Compound & Space group & Theory & Result \\
\hline
Ba(AsF6)(BF4) & Pnma & r2SCAN & minimum B–F interatomic distance 1.40 Å; minimum As–F interatomic distance 1.71 Å; minimum Ba–F interatomic distance 2.61 Å \\
MoF$_3$ & Pm$\bar{3}$m & r2SCAN+U & minimum Mo–F interatomic distance 2.06 Å \\
Li$_3$NpHf$_2$S$_6$ & C2/m & r2SCAN & minimum Li–S interatomic distance 2.54 Å; minimum Hf–S interatomic distance 2.59 Å; minimum Np–S interatomic distance 2.76 Å \\
CuPtCrO$_6$ & P$\bar{3}$1c & r2SCAN & minimum Cr–O interatomic distance 1.88 Å; minimum Pt–O interatomic distance 1.97 Å; minimum Cu–O interatomic distance 2.04 Å \\
Na$_2$Sc$_2$ThTe$_6$ & C2/m & r2SCAN+rVV10 & minimum Sc–Te interatomic distance 2.95 Å; minimum Th–Te interatomic distance 3.11 Å; minimum Na–Te interatomic distance 3.16 Å \\
Ga2Te3 & P21/c & r2SCAN+rVV10 & minimum Ga–Te interatomic distance 2.56 Å \\
Ba$_3$MgAu$_3$ & C2/m & r2SCAN & minimum Mg–Au interatomic distance 2.75 Å; shortest Au–Au distance 3.09 Å; minimum Ba–Au interatomic distance 3.35 Å \\
ZrPd4Zn2In & P4/mmm & r2SCAN & minimum Pd–In interatomic distance 2.74 Å; minimum Pd–Zn interatomic distance 2.74 Å; minimum Zr–Pd interatomic distance 2.77 Å \\
Li4Dy3TmTe8 & R-3m & r2SCAN+rVV10 & minimum Li–Te interatomic distance 3.02 Å; minimum Tm–Te interatomic distance 3.04 Å; minimum Dy–Te interatomic distance 3.06 Å \\
C12H24N3O12Tb & R3 & r2SCAN+rVV10 & minimum H–O interatomic distance 0.99 Å; minimum N–H interatomic distance 1.02 Å; minimum H–C interatomic distance 1.09 Å; minimum C–O interatomic distance 1.25 Å; minimum Tb–O interatomic distance 2.33 Å \\
Sc$_8$Al & I4/mmm & r2SCAN & shortest Sc–Sc distance 3.08 Å; minimum Sc–Al interatomic distance 3.13 Å \\
CsTiAt$_3$ & P6$_3$/mmc & r2SCAN+rVV10 & minimum Ti–At interatomic distance 2.99 Å; minimum Cs–At interatomic distance 4.19 Å \\
Sc$_3$SI$_4$Br$_3$ & P3m1 & r2SCAN+rVV10 & minimum Sc–S interatomic distance 2.49 Å; minimum Sc–Br interatomic distance 2.66 Å; minimum Sc–I interatomic distance 2.88 Å \\
K$_3$ScU$_2$Se$_6$ & C2/m & r2SCAN+rVV10 & minimum Sc–Se interatomic distance 2.78 Å; minimum U–Se interatomic distance 2.94 Å; minimum K–Se interatomic distance 3.23 Å \\
HfTi$_2$AlN & P4/mmm & r2SCAN & minimum Ti–N interatomic distance 2.04 Å; minimum Hf–N interatomic distance 2.24 Å; minimum Hf–Al interatomic distance 2.89 Å \\
TiNbCo4 & F-43m & r2SCAN & shortest Co–Co distance 2.38 Å; minimum Nb–Co interatomic distance 2.79 Å; minimum Ti–Co interatomic distance 2.79 Å \\